formula, case, theory, "r_max(C–N), adsorbate-internal bonds [Å]"
Al(N(CH3)2)2(iPr-amd) adsorbed on Al/Ni-terminated NiAl(110), "iPr-amd: N,N'-diisopropylacetamidinate", rev-vdW-DF2, 1.48